{"compound": "cubic Ca3AsN", "method": "r2SCAN+rVV10", "density [g/cm³]": 3.30, "E_coh [eV/atom]": 4.22}
{"compound": "tetragonal LiPdBi(1 0 2) surface", "space_group": "I4mm", "method": "r2SCAN meta-GGA", "surface energy [J/m²]": 0.6}
{"compound": "Cs5P2I2", "space_group": "Cmce", "system": "(111) surface", "method": "r2SCAN+rVV10", "surface energy [J/m²]": 0.3}
{"compound": "SrAl2O4", "space_group": "P21", "system": "(010) surface", "method": "r2SCAN meta-GGA", "surface energy [J/m²]": 1.5}
{"compound": "orthorhombic ZnFeRhO4", "space_group": "Imma", "system": "start: r²SCAN", "method": "spin-polarised G0W0 from r2SCAN", "energy of the lowest unoccupied d state above the CBM (G0W0 from r2SCAN) [eV]": 0.00}
{"compound": "TiP", "space_group": "Fm-3m", "method": "r2SCAN meta-GGA", "total magnetic moment per atom [μB/atom]": 0.0}
{"compound": "tetragonal ordered Mg0.4Cd0.2Zn0.4S", "space_group": "I-4m2", "method": "HSE06 hybrid DFT", "total magnetic moment per atom [μB/atom]": 0.0}
{"compound": "orthorhombic Ba2Si5N8", "space_group": "Pmn21", "method": "HSE06 hybrid DFT", "smallest HSE06 direct gap between the first and second conduction bands near the band edge (up to 5 eV) [eV]": 0.12}
{"compound": "monoclinic ordered PbHf0.75Ti0.25O3", "space_group": "Pm", "method": "r2SCAN meta-GGA", "formation enthalpy [eV/atom]": -2.7}
{"compound": "rhombohedral CeNi(BO3)2", "space_group": "R-3", "system": "wavelength: 589", "method": "HSE06 with independent particles", "HSE06 absorption coefficient at 589 nm [per μm]": 0, "HSE06 high-frequency dielectric constant in the independent-particle approximation": 3.83, "V_d (HSE06 bands)": 13.3}
{"compound": "orthorhombic Co2Mn3O8", "space_group": "Pmn21", "method": "HSE06 hybrid DFT", "calculated VBM–CBM gap [eV]": 2.2}
{"compound": "tetragonal BaAg2Sn2(1 0 3) surface", "space_group": "I4/mmm", "method": "r2SCAN meta-GGA", "WF [eV]": 3.6}
{"compound": "Co2AlGe2", "space_group": "P-3m1", "method": "r2SCAN meta-GGA", "density [g/cm³]": 7.29, "energy relative to the most stable decomposition products [meV/atom]": 82, "E_coh [eV/atom]": 4.32, "total DOS at the Fermi energy [per eV per atom]": 0.34}
{"compound": "monazite-type praseodymium vanadate", "system": "H interstitial", "method": "the study of a defect (r2SCAN+rVV10, against HSE06's band edges)", "mid-gap defect formation energy in the most favourable chemical-potential limit [eV]": 0.24}
{"compound": "chalcopyrite BeSiAs2", "method": "HSE06 with spin-orbit coupling where it matters, at 300 K", "HSE06 hole DOS mass [m_e]": 0.56}
{"compound": "monoclinic MgZn2Se3", "space_group": "Cc", "method": "r2SCAN+U, scaled to measurement", "Mn²⁺ emission energy (r2SCAN+U) [eV]": 2.25}
{"compound": "monoclinic FeAsO4", "space_group": "P21/c", "method": "HSE06 hybrid DFT", "calculated E_g (direct) [eV]": 4.18, "density [g/cm³]": 4.26, "energy relative to the most stable decomposition products [meV/atom]": 12, "experimental value": "density 4.32 g/cm³ (monoclinic, single crystal, specific gravity)"}
{"compound": "orthorhombic CoTh3Te2", "space_group": "Cmcm", "method": "r2SCAN meta-GGA", "formation enthalpy [eV/atom]": -0.8}
{"compound": "monoclinic Ba2PrRuO6(1 0 0) surface", "space_group": "C2/m", "method": "r2SCAN+rVV10", "remark": "from the mean of two faces 1.0 eV apart; about 1.5 eV more on a face of like energy; 4f levels left out", "electron affinity E_ea calculated with a semilocal XC functional [eV]": 2.90, "semilocal ionisation potential IP = E_vac − E_V [eV]": 3.98}
{"compound": "orthorhombic perovskite yttrium orthocobaltite(1 2 1) surface", "system": "spin-unpolarized", "method": "r2SCAN meta-GGA", "surface energy [J/m²]": 1.7}
{"compound": "tetragonal Mn7GaN2(0 0 1) surface", "space_group": "P4/mmm", "method": "r2SCAN meta-GGA", "surface energy [J/m²]": 1.3}
{"compound": "rhombohedral MnGe2Te4", "space_group": "R-3m", "method": "r2SCAN+U+rVV10", "total magnetic moment per atom [μB/atom]": 0.0}
{"compound": "monoclinic K2PbTe2", "space_group": "P21/c", "method": "r2SCAN+rVV10", "density [g/cm³]": 4.52, "energy relative to the most stable decomposition products [meV/atom]": 36, "E_coh [eV/atom]": 2.88}
{"compound": "tetragonal LiEr3In4", "space_group": "P4/mmm", "system": "face: (1 1 0)", "method": "r2SCAN+rVV10", "surface energy γ of the (110) face with its energetically favored termination [J/m²]": 0.98, "work function of the most stable (110) termination [eV]": 3.71}